First-principles data

At the r2SCAN with semicore states level, a Ga atom (bonded to 4 O at 1.83 to 1.95 Å) in amorphous InGaZnO_x (In/Ga/Zn molar ratio 3/2/1) (defect-free, quenched sample 8) (remark: such values missed their lab check; a learned potential made the glass) shows a quadrupole interaction constant C_Q of the ⁷¹Ga nucleus of 26.2 MHz.

At the RPBE//rev-vdW-DF2 level, the reaction of adsorbed cyclopentadienyl to give adsorbed CHCHCHCHCH on the (111) surface of copper (remark: not checked against measurements) shows a reaction energy at infinite separation of the adsorbed species of 1.61 eV.

At the rev-vdW-DF2 level, the ZrS2/In2Te3 heterobilayer with polar α-In2Se3-type In2Te3 (2×2 on √3×√3 cells, rotated by 30°, the polar layer strained to fit, the polar layer's dipole towards ZrS2, which lies on its fourfold side) (remark: not checked against measurements; rough, as the gap is nearly or fully closed) shows a valence band edge referenced to the upper vacuum level of -5.449 eV and an E_CBM w.r.t. the vacuum above the top surface of -5.521 eV.

According to r2SCAN with HSE06 band edges + a polaron self-interaction correction, Y on Mg's site in MgAl2O4 spinel (Fd-3m) (remark: such peaks were too low in GaN; this method missed its lab check on levels) has an emission peak energy for radiative hole capture in charge state 0 of 5.82 eV.